amorphous InGaZnO4 of low density (5.24 g/cm³), O atom (bonded to 2 In, 1 Ga and 1 Zn; 3.63 Å from the defect) at an O vacancy holding one H (charge -1; as H on metal; the missing O was bonded to 1 In, 1 Ga and 1 Zn; nearest metals In at 1.5 Å, Ga at 1.7 Å, Zn at 1.9 Å, Zn at 3.4 Å and Zn at 3.4 Å) by r²SCAN (remark: such values missed their lab check; a learned potential made the glass; metals trap two of the electrons, and in HSE06 such forms are almost never as stable as charge +1) → ¹⁷O QCC (C_Q) 2.74 MHz, electric-field-gradient (EFG) asymmetry η 0.32